Computed values

## rhombohedral ScBiS$_3$ (space group R3c), (11-26) facet
DFT-r2SCAN results
surface energy per unit area: 0.56 J/m²